PBEsol predicts that orthorhombic ZnSiN$_{2}$ (-1% biaxial strain in the (001) plane) (remark: without LO-TO splitting) has a highest Γ-point phonon frequency of 931 cm^-1.